First-principles data

rev-vdW-DF2 gives the band of the bend of OH bonded to Si (mixed with the Si-O stretch of OH bonded to Si; motion of the slab's own bonds; the 3rd highest in wavenumber of 3 such; one mode per cell) at the reacting site after the step O-H* + SiH3(NiPr2) → O-SiH3* + HNiPr2 on amorphous SiO2 with 4.1 OH per nm² (1.5 nm² cell) (remark: such values missed their lab check in r2SCAN+rVV10; one small patch, and a learned potential made the glass; the product may have lower forms; less sure, as it couples to atoms that were held) a harmonic wavenumber of 862 cm-1.
ωB97M-V/C-PCM//B3LYP-D4 gives the aqueous cleavage of the Si-O bond of SiF3-OSiH3 (a cluster model of SiO2) by HF with H3O⁺ (3 further explicit waters, etchant at 1 mol/L, its parts already together, an alternative to the lowest path found, associative path) (remark: this method missed its lab check) a Gibbs energy barrier at 25 °C (largest rise from the reactants or any minimum reached first) of 52.9 kJ/mol.
HSE06 hybrid DFT predicts that B2 MgAu (remark: not checked against measurements) has a ballistic conductance per area (across the (001) plane) of 0.817 ×10¹⁵ S/m², a ballistic conductance per area (across the (110) plane) of 0.846 ×10¹⁵ S/m², a ballistic conductance per area (across the (111) plane) of 0.891 ×10¹⁵ S/m² and a ballistic conductance per area (mean over all planes) of 0.849 ×10¹⁵ S/m².
HSE06 on r²SCAN+rVV10 geometries predicts that h-BN-like AlN with 50% Lu substitution on the cation sublattice, layers constrained to be planar (zero pressure, one Al₂₄Lu₂₄N₄₈ SQS) (remark: this method missed its lab check) has a calculated band gap (counting any defect levels) of 2.17 eV.
PBE0-D3(BJ)//ωB97X-D3(BJ) gives F-atom loss on electron ionization of gaseous ReOF₂ (products: ReOF⁺ + F + 2 e⁻) (remark: not checked against measurements) a thermochemical threshold energy at 0 K of 14.46 eV.
r²SCAN molecular dynamics predicts that the recoil ejection of Si from the surface of clean Si(100)-p(2×2) with buckled dimers (kick 25° from the outward normal at a random open azimuth to the Si atom, which has 3 Si-Si bonds to the surface and is outermost, 1.18 nm² cell at 0 K, one trajectory after a recoil of 9.555 eV) has a rise of the Si (at 7.89 fs) of 0.57 Å, a rise of the Si (at 15.16 fs) of 1.05 Å, a rise of the Si (at 23.26 fs) of 1.52 Å, a rise of the Si (at 34 fs) of 2.04 Å, a rise of the Si (at 46.1 fs) of 2.53 Å and a rise of the Si (at 61.23 fs) of 3.04 Å.
r2SCAN meta-GGA gives InP (F-43m) with Mg on 3.7% of the In sites (7.3×10²⁰ cm⁻³) (periodic array of neutral dopants, at the undoped r2SCAN+rVV10 lattice, no spin-orbit coupling) (remark: not checked against measurements) a Fermi level below the valence band edge (undoped host with as many holes in rigid bands) of 0.196 eV and a density of states at the Fermi level (undoped host with as many holes in rigid bands) of 5.7e+21 per eV per cm³.
ωB97M(2)//PBE0-D3(BJ) gives the gas-phase reaction TiH(NEtMe)3 → Ti(NEtMe)2 + HNEtMe (remark: not checked against measurements) a reaction enthalpy at 298 K of 252.4 kJ/mol.
DFT (PBEsol) gives a 6-atom Ta cluster on bare θ-TaN(0001), ending in Ta (lowest-energy flat-lying configuration) a shortest Ta-Ta distance within the cluster of 2.58 Å, a shortest distance to a surface Ta atom of 2.65 Å, a net Bader charge on the cluster of -0.69 e, a net Hirshfeld spin moment on the cluster of 0.0 μB and an adhesion energy against the free cluster frozen in this shape (positive if bound) of 24.20 eV.
scalar-relativistic Hartree-Fock predicts that an isolated pair of neutral Na and Cs atoms (lowest electronic state found, classical scattering by the repulsive part of the potential, by centre-of-mass energy) (remark: not checked against measurements; the basis may hold a barely bound electron too tightly) has a momentum-transfer cross section (at 3000 eV) of 0.531 Å².
HSE06 hybrid DFT gives a Si dangling bond (backed by three Si, a centre of the Pb family) near the interface of SiO₂/Si₀.₇₅Ge₀.₂₅(110) strained to Si (within Si₀.₇₅Ge₀.₂₅, 1.0 Å from interface no. 1) (remark: one site in one model; one charge is only metastable; this method failed its lab check on Si and SiC) a vertical level above valence band of Si0.75Ge0.25 (charge +1 to 0) of 0.10 eV, a relaxation energy after the vertical transition (charge +1 to 0) of 0.25 eV and a mass-weighted displacement ΔQ between the charge states (+1/0) of 2.3 amu^½ Å.
PBE0-D3(BJ) on r²SCAN+rVV10 geometries predicts that the reaction Si-C + HCl → Si-Cl + H-C of one molecule with one Si-C bond in hydrogenated amorphous silicon carbonitride (a-SiCN:H, 39 at.% H, Si₃₆N₂₂C₂₈H₅₄ cell) (minimum over the sampled bonds of this type) (remark: barely checked against measurements; the glass is a bond-switching model; probably about 0.2 eV too low, to judge by coupled cluster on molecules; the molecule may have easier ways to react) has a transition-state energy (relative to the free gas and the empty glass) of -0.05 eV.
rev-vdW-DF2 predicts that Pt(111) with adsorbed AlF₂ has a shortest bond from adsorbate Al to surface Pt of 2.50 Å and a Al-F bond length within the adsorbate of 1.67 Å.
ωB97M-V//ωB97X-D3(BJ) gives electron-impact dissociative attachment of RuO₃ gas forming RuO₂ and O⁻ (remark: not checked against measurements; unsure, as CCSD(T) disagrees) a thermochemical threshold energy at 0 K of 2.40 eV.
r2SCAN meta-GGA gives an In atom (bonded to 6 O at 2.08 to 2.63 Å) in a-InGaZnO₄ (low density, 5.24 g/cc) (non-defective cell, melt-quench realization 7) (remark: such values missed their lab check, which had only other elements; a learned potential made the glass) a quadrupole coupling C_Q of ¹¹⁵In of 202 MHz and a field-gradient asymmetry η of 0.40.
transition-state theory on rev-vdW-DF2//r²SCAN+rVV10 predicts that the reaction CH3* + H* → CH4(g) (recombinative desorption) at the two atoms of one dimer (Ge-CH3 and Ge-H) on otherwise H-passivated Ge(001)-2×1 surface (lateral cell area of 2.56 nm²) (remark: r2SCAN+rVV10 missed its lab check on barriers) has a log10 of the rate constant of crossing the barrier in s⁻¹ (300 °C) of -4.6, a log10 of the rate constant of crossing the barrier in s⁻¹ (400 °C) of -1.9 and a log10 of the rate constant of crossing the barrier in s⁻¹ (500 °C) of 0.2.
optB88-vdW//rev-vdW-DF2 gives NO adsorbed on Ir(111) (lateral cell area: 1.03 nm²) a mean adsorption energy per adsorbate (negative if bound) (15.5 per nm²) of -1.59 eV.
LC-ωPBE-D3(BJ)/SMD//B3LYP-D4 predicts that the aqueous cleavage of the Si-N bond of Si(NH2)2(OH)-NHSiH3 (a cluster model of silicon nitride) by NH2OH (by its O) (3 additional explicit water molecules, 1 M etchant, associative mechanism) (remark: this method missed its lab check; the change with temperature is unreliable; probably overstates the barrier, as another protonated group would leave first; ωB97M-V's Si-N barriers are far below those from measured etch rates) has a log10 of the Eyring rate per bond in s⁻¹ (80 °C, 1 mol/L of etchant) of 3.1.
HSE06 on r²SCAN+rVV10 geometries gives wurtzite GaN with 4.17% Ca and 4.17% Zr on the cation sublattice (zero pressure, one Ga₄₄Ca₂Zr₂N₄₈ SQS) (remark: this method missed its lab check) a calculated band gap (counting any defect levels) of 3.17 eV.
CCSD(T)//PBE0-D3(BJ) gives the gas-phase reaction Al(CH3CH(CH2)CH3)F2 → Al(CH3CHCH2)F2 + CH3 (remark: not checked against measurements) a reaction enthalpy at 298 K of 338.5 kJ/mol.
scalar-relativistic ωB97M-V predicts that an isolated pair of neutral Mn and Pd atoms (lowest electronic state found, head-on collision, by centre-of-mass energy) (remark: not checked against measurements) has a distance of closest approach (at 1 eV) of 1.845 Å, a distance of closest approach (at 3 eV) of 1.738 Å, a distance of closest approach (at 10 eV) of 1.538 Å, a distance of closest approach (at 30 eV) of 1.295 Å, a distance of closest approach (at 100 eV) of 1.033 Å and a distance of closest approach (at 300 eV) of 0.811 Å.
rev-vdW-DF2//r²SCAN+rVV10 gives the AlCl₃/anatase TiO₂(001) adsorption system with a bare substrate (molecularly adsorbed at 0.78 per nm²) (remark: not checked against measurements; partly dissociated, with a bond stretched by over 18%; the real surface's reconstruction is left out; a bond of the surface opens) an adsorption energy (against half a free Al2Cl6 molecule) of -3.33 eV.
DFT-LDA predicts that the P21/c monoclinic phase of HfO₂ with Ba dopants on 6.25% of cation sites and Mo co-dopants on 6.25% (zero pressure, one Hf₂₈Ba₂Mo₂O₆₄ SQS) (remark: not checked against measurements) has a mean optical permittivity of 5.36.
r²SCAN+rVV10//rev-vdW-DF2 gives TaI₄ adsorbed on the (10-12) facet of TaSi₂ with Si as the terminating layer (remark: the same calculation in rev-vdW-DF2 missed its lab check on binding energies) a harmonic free energy of adsorption at 10 Pa (200 °C) of -2.36 eV, a harmonic free energy of adsorption at 10 Pa (300 °C) of -2.07 eV and a harmonic free energy of adsorption at 10 Pa (400 °C) of -1.79 eV.